DFT results

Q: What does PBEsol give for NbMoO5 [Amm2] (+2.4% biaxial strain in the (001) plane)?
A: The a-axis length is 3.886 angstrom, the unit cell dimension b is 3.923 angstrom, the c-axis length is 12.61 angstrom, the crystal density is 4.647 g/cc, the mean NN distance is 1.926 angstrom and the minimum first-shell distance around Nb is 1.843 angstrom.